a free-standing slab model of the anatase (I41/amd) TiO2 (101) surface containing 6 cation layers (2×1 cell, bare, doped with 1 N for O and 1 F for O per 39 Å² cell, dopants in the second cation layer) was studied in r2SCAN on r2SCAN+rVV10 geometries (remark: the same calculation in r2SCAN+rVV10 missed its lab check), where its seg. energy w.r.t. film centre (negative = favourable) equals -0.029 eV per N.

Within r2SCAN on r2SCAN+rVV10 geometries, an unsupported (100) nanosheet comprising 6 cationic layers of orthorhombic Pca21-Hf0.5Zr0.5O2 (polar axis c, Hf and Zr in alternate planes, 1×2 cell, bare, doped with 1 N for O and 1 F for O per 51 Å² cell, dopants in the outermost cation layer at the face with the lower vacuum level before doping) (remark: the same calculation in r2SCAN+rVV10 missed its lab check; the doped film is only metastable; the doped film is only metastable with the dopants in the middle) is found to have a seg. energy w.r.t. film centre (negative = favourable) of -0.801 eV per N.